ωB97M-V//ωB97X-D3(BJ) predicts that the gas-phase dissociative ionization e⁻ + C2F5CN → C2F5⁺ + CN + 2 e⁻ (parent molecule: pentafluoropropionitrile) has a thermochemical threshold energy at 0 K of 14.12 eV.
r2SCAN-D4//ωB97X-D3(BJ) predicts that the gas-phase dissociative ionization e⁻ + SnH2(NMe2)2 → SnH2(NMe2) + NMe2⁺ + 2 e⁻ (remark: not checked against measurements; a ground state's spin is unsure; the ion is taken intact, though it has a lower isomer) has a thermochemical threshold energy at 0 K of 10.70 eV.
CCSD(T)//ωB97X-D3(BJ) gives the gas-phase dissociative electron attachment e⁻ + BaI → Ba + I⁻ (remark: not checked against measurements; the neutral has a lower form) a thermochemical threshold energy at 0 K of 0.15 eV.
r2SCAN-D4//ωB97X-D3(BJ) gives the gas-phase dissociative ionization e⁻ + In(MeCp)Me2 → InMe2 + MeCp⁺ + 2 e⁻ (remark: not checked against measurements; a ground state's spin is unsure) a thermochemical threshold energy at 0 K of 10.18 eV.
r2SCAN-D4//ωB97X-D3(BJ) gives the gas-phase reaction e + RhF(CO)2 → Rh(CO)2 + F⁺ + 2e (remark: not checked against measurements) a thermochemical threshold energy at 0 K of 22.10 eV.
PBE0-D3(BJ)//ωB97X-D3(BJ) predicts that the dissociative (e,2e) ionization of gas-phase BBr2(SH) to SH⁺ and neutral BBr2 (remark: not checked against measurements) has a thermochemical threshold energy at 0 K of 14.75 eV.
B2GP-PLYP-D3(BJ)//ωB97X-D3(BJ) gives the gas-phase ion-pair formation e⁻ + CF2=CFCH=CH2 → C2F3⁻ + C2H3⁺ + e⁻ (parent molecule: 1,1,2-trifluoro-1,3-butadiene) (remark: not checked against measurements) a thermochemical threshold energy at 0 K of 11.60 eV.
B2GP-PLYP-D3(BJ)//ωB97X-D3(BJ) predicts that the gas-phase dissociative ionization e⁻ + ZnEt(SMe) → ZnEt⁺ + SMe + 2 e⁻ (remark: not checked against measurements) has a thermochemical threshold energy at 0 K of 10.21 eV.
PBE0-D3(BJ)//ωB97X-D3(BJ) gives the gas-phase dissociative ionization e⁻ + GaCl2(NEtMe) → GaCl2 + NEtMe⁺ (rearranged) + 2 e⁻ (remark: not checked against measurements) a thermochemical threshold energy at 0 K of 8.26 eV.
PBE0-D3(BJ)//ωB97X-D3(BJ) gives electron-impact ion-pair formation from gas-phase MoF5Cl giving MoF4Cl⁺ and F⁻ (remark: not checked against measurements) a thermochemical threshold energy at 0 K of 9.84 eV.
PBE0-D3(BJ)//ωB97X-D3(BJ) predicts that the gas-phase dissociative ionization e⁻ + AcOMe → CH3C(O)OCH2 + H⁺ + 2 e⁻ (parent molecule: methyl acetate) (remark: a structure keeps a stray imaginary mode) has a thermochemical threshold energy at 0 K of 17.65 eV.
CCSD(T)//ωB97X-D3(BJ) predicts that the gas-phase dissociative electron attachment e⁻ + BiF3 → BiF2 + F⁻ (remark: not checked against measurements) has a thermochemical threshold energy at 0 K of 1.12 eV.
PBE0-D3(BJ)//ωB97X-D3(BJ) predicts that the dissociative (e,2e) ionization of gas-phase CH3CO to CH3⁺ and neutral CO (parent molecule: acetyl radical) (remark: not checked against measurements) has a thermochemical threshold energy at 0 K of 10.76 eV.
PBE0-D3(BJ)//ωB97X-D3(BJ) predicts that dissociative electron attachment to gas-phase HfCl2(NH3) yielding HfCl(NH3)⁻ + Cl (remark: not checked against measurements; a ground state's spin is unsure) has a thermochemical threshold energy at 0 K of 4.71 eV.
B2GP-PLYP-D3(BJ)//ωB97X-D3(BJ) predicts that the gas-phase ion-pair formation e⁻ + RhI → Rh⁺ + I⁻ + e⁻ (remark: not checked against measurements; an atom's spin-orbit lowering may be too small) has a thermochemical threshold energy at 0 K of 7.13 eV.
ωB97M-V//ωB97X-D3(BJ) gives the gas-phase ion-pair formation e⁻ + HNiPr2 → NHiPr⁺ (rearranged) + iPr⁻ + e⁻ (parent molecule: diisopropylamine) (remark: not checked against measurements) a thermochemical threshold energy at 0 K of 8.47 eV.
CCSD(T)//ωB97X-D3(BJ) gives the gas-phase dissociative ionization e⁻ + HfEt(NMe2) → Hf(NMe2)⁺ + C2H5 + 2 e⁻ (remark: not checked against measurements; the spin-orbit correction may lower a closed shell slightly too much; spin-contaminated) a thermochemical threshold energy at 0 K of 8.78 eV.
r2SCAN-D4//ωB97X-D3(BJ) predicts that the gas-phase DEA channel Sb(SH) + e⁻ → Sb⁻ + SH (remark: not checked against measurements) has a thermochemical threshold energy at 0 K of 1.36 eV.
CCSD(T)//ωB97X-D3(BJ) predicts that the gas-phase dissociative ionization e⁻ + HfEtCl3 → HfEtCl2 + Cl⁺ + 2 e⁻ (remark: not checked against measurements) has a thermochemical threshold energy at 0 K of 18.33 eV.
r2SCAN-D4//ωB97X-D3(BJ) gives dissociative electron capture by P(CF3)3 in the gas phase giving P(CF3)2 + CF3⁻ (remark: not checked against measurements) a thermochemical threshold energy at 0 K of 1.21 eV.
ωB97M-V//ωB97X-D3(BJ) gives the gas-phase dissociative ionization e⁻ + CF2=CFCH=CH2 → CH2CCFCF2 + H⁺ + 2 e⁻ (parent molecule: 1,1,2-trifluoro-1,3-butadiene) a thermochemical threshold energy at 0 K of 17.90 eV.
r2SCAN-D4//ωB97X-D3(BJ) predicts that the gas-phase dissociative ionization e⁻ + AlCl2(SMe) → AlCl(SMe)⁺ + Cl + 2 e⁻ (remark: not checked against measurements) has a thermochemical threshold energy at 0 K of 12.27 eV.
r2SCAN-D4//ωB97X-D3(BJ) predicts that the gas-phase dissociative ionization e⁻ + SnMeI2 → SnMeI⁺ + I + 2 e⁻ (remark: not checked against measurements) has a thermochemical threshold energy at 0 K of 9.70 eV.
ωB97M-V//ωB97X-D3(BJ) gives dissociative electron attachment to gas-phase SiH3(OAc) yielding SiH2(OAc)⁻ + H (remark: not checked against measurements) a thermochemical threshold energy at 0 K of 2.21 eV.
CCSD(T)//ωB97X-D3(BJ) predicts that the SCl⁺ + SCl + 2e⁻ channel in electron ionization of gaseous S2Cl2 (parent molecule: disulfur dichloride) (remark: not checked against measurements) has a thermochemical threshold energy at 0 K of 12.18 eV.
r2SCAN-D4//ωB97X-D3(BJ) predicts that the gas-phase dissociative ionization e⁻ + SnH(NMe2)2 → SnH(NMe2)⁺ + NMe2 + 2 e⁻ (remark: not checked against measurements) has a thermochemical threshold energy at 0 K of 8.60 eV.
PBE0-D3(BJ)//ωB97X-D3(BJ) predicts that dissociative electron attachment to gas-phase Ga(OAc)3 yielding rearranged Ga(OAc)2⁻ and OAc (remark: not checked against measurements) has a thermochemical threshold energy at 0 K of 2.10 eV.
B2GP-PLYP-D3(BJ)//ωB97X-D3(BJ) predicts that the gas-phase dissociative electron attachment e⁻ + Al(OMe)2 → Al(OMe) + OCH3⁻ (remark: not checked against measurements) has a thermochemical threshold energy at 0 K of 1.27 eV.
ωB97M-V//ωB97X-D3(BJ) predicts that the gas-phase dissociative ionization e⁻ + Hf(OMe)3 → Hf(OMe)2⁺ + OCH3 + 2 e⁻ (remark: not checked against measurements) has a thermochemical threshold energy at 0 K of 11.03 eV.
B2GP-PLYP-D3(BJ)//ωB97X-D3(BJ) predicts that the gas-phase dissociative ionization e⁻ + InMe2Ph → InMePh⁺ + CH3 + 2 e⁻ (remark: not checked against measurements) has a thermochemical threshold energy at 0 K of 8.40 eV.
ωB97M-V//ωB97X-D3(BJ) gives the formation of the C2H4⁺/Mo(CO)⁻ ion pair in electron collisions with free Mo(C2H4)(CO) molecules (remark: not checked against measurements; a ground state's spin is unsure; spin-contaminated) a thermochemical threshold energy at 0 K of 10.88 eV.
CCSD(T)//ωB97X-D3(BJ) predicts that the gas-phase dissociative ionization e⁻ + Ta(O)Me → TaMe + O⁺ + 2 e⁻ (remark: not checked against measurements) has a thermochemical threshold energy at 0 K of 21.53 eV.